Calculated properties

At the DFT-r2SCAN level, a neutral V_Ba center (site 1 of 2) in Ba2BiCl2O4Sb (Amm2) (30-atom cell) shows a mean outward shift of the defect site's first shell of neighbours of 0.165 Å and a largest shift of a host atom of 0.858 Å.